Computed values

formula; system; method; remark; energy of the transition state less that on the clean surface, both relative to the gas [eV]
reaction HCOOH* → HCO* + OH* on Mo(321) precovered with 1.8 acac per nm²; 1.67 nm² cell, acac: acetylacetonate; optB88-vdW//rev-vdW-DF2; "the same calculation in rev-vdW-DF2 missed its lab check on clean surfaces' barriers; the layer has a lower arrangement that the search missed; the clean surface's cell may differ in width"; 0.03
the reaction Rh(acac)3* → Rh(acac)2* + acac* on Rh(211) precovered with 0.6 CH3 per nm²; 1.78 nm² cell, acac: acetylacetonate; rev-vdW-DF2; "this method missed its lab check on clean surfaces' barriers; DFT didn't follow the whole path; the clean surface's value is doubtful"; -0.10